First-principles data

Within PBEsol, Sc8Sn2Se3S3 (C2/m) is found to have a transverse elastic wave velocity in the polycrystal of 3.102 km/s and a Debye temperature from elastic wave velocities of 379.7 K.

Within SevenNet-0 (machine-learned potential), hexagonal Y3IrCuNiAl3 (P-6, hexagonal) is found to have a transverse elastic wave velocity in the polycrystal of 1.829 km/s and a Debye temperature from elastic wave velocities of 230.3 K.

Within PET-OMat-S (machine-learned potential), tetragonal Ti12Cu3Ni (I4/mmm, tetragonal) is found to have a transverse elastic wave velocity in the polycrystal of 2.999 km/s and a Debye temperature from elastic wave velocities of 399.3 K.

Lu5ScIrO12 (P1) was studied in r2SCAN, where its transverse elastic wave velocity in the polycrystal equals 2.874 km/s and its Debye temperature from elastic wave velocities equals 411.8 K.

Within PET-MAD-S 1.6 (machine-learned potential), monoclinic InGaAl6As6BiSb (Cm, monoclinic) is found to have a transverse elastic wave velocity in the polycrystal of 2.672 km/s and a Debye temperature from elastic wave velocities of 300.9 K.

Within SevenNet-l3i5 (machine-learned potential), triclinic LaScPt2O8 (P-1, triclinic) (remark: doubtful: it relaxed to a cell whose proportions differ from the given one's by over 8%) is found to have a transverse elastic wave velocity in the polycrystal of 2.147 km/s and a Debye temperature from elastic wave velocities of 295.9 K.

Within MACE-MPA-0 (machine-learned potential), monoclinic Pb6STeSe4 (Cm, monoclinic) is found to have a transverse elastic wave velocity in the polycrystal of 1.661 km/s and a Debye temperature from elastic wave velocities of 176.3 K.

Within PBEsol, monoclinic HgZn3SSe3 (Cm, monoclinic) is found to have a transverse elastic wave velocity in the polycrystal of 2.039 km/s and a Debye temperature from elastic wave velocities of 239.4 K.

Within PET-OMAD-S+D3(BJ) (machine-learned potential), triclinic K2In2IBr5 (P1, triclinic) (remark: doubtful: it relaxed to a cell whose proportions differ from the given one's by over 8%) is found to have a transverse elastic wave velocity in the polycrystal of 1.138 km/s and a Debye temperature from elastic wave velocities of 117.9 K.

monoclinic Ca2LaInSeS3 (Pm, monoclinic) was studied in MACE-MPA-0+D3(BJ) (machine-learned potential), where its transverse elastic wave velocity in the polycrystal equals 2.218 km/s and its Debye temperature from elastic wave velocities equals 251.0 K.

cubic Nb12Cu3Pb (Fm-3, cubic) was studied in PET-MAD-S 1.6 (machine-learned potential), where its transverse elastic wave velocity in the polycrystal equals 1.898 km/s and its Debye temperature from elastic wave velocities equals 246.4 K.

rhombohedral NaLiPbGeCl6 (R3, rhombohedral) was studied in PBEsol, where its transverse elastic wave velocity in the polycrystal equals 1.378 km/s and its Debye temperature from elastic wave velocities equals 156.6 K.

orthorhombic FeNi2Pt4 (Immm, orthorhombic) was studied in EAM (force field), where its transverse elastic wave velocity in the polycrystal equals 1.851 km/s and its Debye temperature from elastic wave velocities equals 264.1 K.

Within PBEsol, orthorhombic ZrTiSiGeTe2 (Pmm2, orthorhombic) is found to have a transverse elastic wave velocity in the polycrystal of 2.798 km/s and a Debye temperature from elastic wave velocities of 340.2 K.

La2NiPdZn (Cm) was studied in r2SCAN, where its transverse elastic wave velocity in the polycrystal equals 1.617 km/s and its Debye temperature from elastic wave velocities equals 194.8 K.

Within r2SCAN, trigonal Ta2Ti2Cu3 (P3m1, trigonal) is found to have a transverse elastic wave velocity in the polycrystal of 2.595 km/s and a Debye temperature from elastic wave velocities of 353.0 K.

Within PBEsol, monoclinic Pb3GeO8 (P2, monoclinic) is found to have a transverse elastic wave velocity in the polycrystal of 2.263 km/s and a Debye temperature from elastic wave velocities of 325.9 K.

triclinic KRbAl2As2O (P-1, triclinic) was studied in SevenNet-0+D3(BJ) (machine-learned potential), where its transverse elastic wave velocity in the polycrystal equals 1.937 km/s and its Debye temperature from elastic wave velocities equals 224.8 K.

Within SevenNet-0 (machine-learned potential), Y3NiPtAg3 (P-62c) is found to have a transverse elastic wave velocity in the polycrystal of 1.545 km/s and a Debye temperature from elastic wave velocities of 186.7 K.

Within PET-OMat-S (machine-learned potential), monoclinic BaSr3Ir4 (Pm, monoclinic) is found to have a transverse elastic wave velocity in the polycrystal of 1.562 km/s and a Debye temperature from elastic wave velocities of 169.4 K.

Mo2Co3Rh3 (Pm) was studied in MACE-MPA-0 (machine-learned potential), where its transverse elastic wave velocity in the polycrystal equals 3.478 km/s and its Debye temperature from elastic wave velocities equals 489.5 K.

tetragonal Zr3TiNb2Sb2 (I4mm, tetragonal) was studied in r2SCAN, where its transverse elastic wave velocity in the polycrystal equals 2.858 km/s and its Debye temperature from elastic wave velocities equals 347.2 K.

Within SevenNet-0 (machine-learned potential), orthorhombic Cs2RbMg12As9 (Cmmm, orthorhombic) is found to have a transverse elastic wave velocity in the polycrystal of 1.871 km/s and a Debye temperature from elastic wave velocities of 206.2 K.

Within r2SCAN, triclinic Li3Hg2In3Se3S5 (P1, triclinic) is found to have a transverse elastic wave velocity in the polycrystal of 1.806 km/s and a Debye temperature from elastic wave velocities of 206.7 K.

trigonal Mn9Si2Ge (P-3m1, trigonal) was studied in PET-OMat-S (machine-learned potential), where its transverse elastic wave velocity in the polycrystal equals 3.074 km/s and its Debye temperature from elastic wave velocities equals 446.2 K.

Within PBEsol, triclinic CuCoCl3Br (P1, triclinic) is found to have a transverse elastic wave velocity in the polycrystal of 1.253 km/s and a Debye temperature from elastic wave velocities of 140.2 K.

Within r2SCAN, monoclinic Mg4Pd6SnPb (C2/m, monoclinic) is found to have a transverse elastic wave velocity in the polycrystal of 1.992 km/s and a Debye temperature from elastic wave velocities of 260.9 K.

Within Stillinger-Weber (force field), triclinic ZnCd4S4Se (P1, triclinic) is found to have a transverse elastic wave velocity in the polycrystal of 2.803 km/s and a Debye temperature from elastic wave velocities of 319.5 K.

monoclinic Na2AlGaP2H2 (Cm, monoclinic) was studied in PET-MAD-S 1.6+D3(BJ) (machine-learned potential), where its transverse elastic wave velocity in the polycrystal equals 3.516 km/s and its Debye temperature from elastic wave velocities equals 451.5 K.

hexagonal BaPb2Br3I3 (P-6, hexagonal) was studied in PBEsol, where its transverse elastic wave velocity in the polycrystal equals 1.498 km/s and its Debye temperature from elastic wave velocities equals 156.5 K.

Within r2SCAN, Y6Mg3ZnGa2 (Cm) is found to have a transverse elastic wave velocity in the polycrystal of 2.711 km/s and a Debye temperature from elastic wave velocities of 307.3 K.

monoclinic NiMo3Al2B4 (Cm, monoclinic) was studied in SevenNet-l3i5 (machine-learned potential), where its transverse elastic wave velocity in the polycrystal equals 3.687 km/s and its Debye temperature from elastic wave velocities equals 556.1 K.